Simulation summary

niobium diarsenide (C2/m, no. 12), iron-for-arsenic substitution (Fe_As) (8-fold site), 1 of 24 replaced / TM / calculated occupied-unoccupied gap 0.000 eV
Pb4S2SeTe (R-3m, no. 166), neutral lead-on-tellurium antisite (Pb_Te), 32 atoms per supercell / DFT (LDA) / calculated occupied-unoccupied gap 0.000 eV
Cs2ZnS2 (Ibam, no. 72), barium-for-cesium substitution (Ba_Cs), 1 of 12 replaced / DFT-HSE06 / calculated occupied-unoccupied gap 0.000 eV
SrAl2O4 (Ama2), N substituting for O (site 1 of 3), 3.12% N / AM05 / calculated occupied-unoccupied gap 0.313 eV
CsMg4As3 (P4/mmm, no. 123), neutral vacancy on the arsenic sublattice (V_As) (8-fold site), 32 atoms per supercell / DFT-HSE06 / calculated occupied-unoccupied gap 0.000 eV / largest single-site spin moment (m_max) 0.015 Bohr magnetons
Cs2BaCd2Se4 (C2/m, no. 12), chlorine-for-selenium substitution (Cl_Se) (3-fold site), 1 of 12 replaced / evGW0@r2SCAN / calculated occupied-unoccupied gap 1.152 eV
In4Ga4As3Sb5 (Cm, no. 8) / r2SCAN+D3(BJ)-ATM / calculated occupied-unoccupied gap 0.000 eV
ordered GaSe0.375S0.625 (P1, no. 1), chlorine-for-selenium substitution (Cl_Se) (site 1 of 3), 1 of 6 replaced / RS-DDH (remark: doubtful) / calculated occupied-unoccupied gap 0.000 eV / M_tot per cell 0.500 Bohr magnetons / largest single-site spin moment (m_max) 0.064 Bohr magnetons
M'-lutetium tantalate (P2/c, no. 13), strontium-for-lutetium substitution (Sr_Lu), 1 of 4 replaced / DD-r2SCANH / calculated occupied-unoccupied gap 0.000 eV / M_tot per cell 1 Bohr magnetons / largest single-site spin moment (m_max) 0.134 Bohr magnetons
Pb2CdSeTe2 (P3m1, no. 156), neutral cadmium-on-tellurium antisite (Cd_Te) (next to 6 Pb), 24 atoms per supercell / DFT-PBEsol / calculated occupied-unoccupied gap 0.000 eV
LiFeO3 (P1, no. 1) / DFT-PBEsol (remark: not the ground state) / calculated occupied-unoccupied gap 0.137 eV / calculated max. energy gap near E_F 0.265 eV
behoite (BeH2O2), phosphorus-for-oxygen substitution (P_O) (site 2 of 2), 1 of 16 replaced / MS-B86bl / calculated occupied-unoccupied gap 1.487 eV
In16P2CAs13 (Amm2, no. 38) / DFT (LDA) / calculated occupied-unoccupied gap 0.000 eV
alpha-vanadium pentoxide (Pmmn, no. 59), arsenic-for-oxygen substitution (As_O) (2-fold site), 1 of 20 replaced / DFT-HSE06 / calculated occupied-unoccupied gap 0.964 eV / M_tot per cell 5 Bohr magnetons / largest single-site spin moment (m_max) 1.036 Bohr magnetons
Hf2SnS2Se4 (P3m1, no. 156), arsenic-for-selenium substitution (As_Se) (site 2 of 4), 1 of 16 replaced / SCAN+rVV10 (remark: doubtful: the cell isn't fully relaxed) / calculated occupied-unoccupied gap 0.000 eV
24R-silicon carbide (R3m, no. 160), zinc-for-silicon substitution (Zn_Si) (site 1 of 8), with 12.5% zinc / optB86b-vdW / calculated occupied-unoccupied gap 0.000 eV
stannite copper zinc germanium selenide (I-42m, no. 121), phosphorus-for-selenium substitution (P_Se), 1 of 16 replaced / DFT-r2SCAN / calculated occupied-unoccupied gap 0.000 eV
BeCdSn2As4 (I-42m) / DFT-PBEsol / calculated occupied-unoccupied gap 0.000 eV
Ti2Sn2SSe7 (P3m1, no. 156), neutral vacancy on the tin sublattice (V_Sn) (site 1 of 2), 36 atoms per supercell / HSE06+D3(BJ) (remark: doubtful: a missing or small moment may come from starting with too little spin, or none) / calculated occupied-unoccupied gap 0.000 eV
GeSb4Se4 (P-3m1, no. 164), arsenic-for-germanium substitution (As_Ge), 1 of 4 replaced / DFT-HSE06 / calculated occupied-unoccupied gap 0.000 eV
ScIn2Ga3N6 (P3m1, no. 156), germanium-for-nitrogen substitution (Ge_N) (next to 3 Ga and 1 Sc), 1 of 24 replaced / DFT-HSE06 / calculated occupied-unoccupied gap 0.000 eV
ZnC4H2O4 (C2/c, no. 15), phosphorus-for-carbon substitution (P_C) (next to 1 H), with 12.5% phosphorus / GW (G0W0@r2SCAN) / calculated occupied-unoccupied gap 3.393 eV
wolframite-type magnesium tungstate, manganese-for-tungsten substitution (Mn_W), 1 of 4 replaced / DFT-PBEsol / calculated occupied-unoccupied gap 0.075 eV
La6SiGe2Se3 (C2/m, no. 12) / DFT-HSE06 / calculated occupied-unoccupied gap 0.000 eV
Na4FeO3 (Cc), neutral Fe interstitial, 48-atom cell / DD-RSH-CAM / calculated occupied-unoccupied gap 0.593 eV / M_tot per cell 26 Bohr magnetons / largest single-site spin moment (m_max) 3.783 Bohr magnetons
Tl2MnCl2Br4 (I4/mmm, no. 139), neutral chlorine-on-manganese antisite (Cl_Mn), 36 atoms per supercell / DFT-r2SCAN (remark: doubtful: the cell's symmetry or starting geometry may have kept it from a lower structure) / calculated occupied-unoccupied gap 0.000 eV
carbon (R-3m, no. 166), substitutional selenium atom (Se_C) (site 2 of 2), 1 of 52 replaced / GFN1-xTB (tight binding) / calculated occupied-unoccupied gap 0.076 eV
AgNb3O8 (Cm, no. 8), phosphorus-for-oxygen substitution (P_O) (site 7 of 8), 1 of 24 replaced / DFT-HSE06 / calculated occupied-unoccupied gap 1.158 eV / M_tot per cell 1 Bohr magnetons / largest single-site spin moment (m_max) 0.263 Bohr magnetons
Mo4S5Se2Te (P3m1, no. 156) / DFT-r2SCAN / calculated occupied-unoccupied gap 0.000 eV
Cd3Hg3S5Te (P3m1, no. 156), neutral vacancy on the cadmium sublattice (V_Cd) (site 2 of 3), 36 atoms per supercell / AM05 / calculated occupied-unoccupied gap 0.000 eV
Sr2AlBiO6 (P21/c, no. 14), neutral vacancy on the bismuth sublattice (V_Bi), 40 atoms per supercell / PBEsol+D3 / calculated occupied-unoccupied gap 0.018 eV
pyrite-type palladium pernitride (Pa-3, no. 205), oxygen-for-nitrogen substitution (O_N), 1 of 32 replaced / DFT-r2SCAN / calculated occupied-unoccupied gap 0.000 eV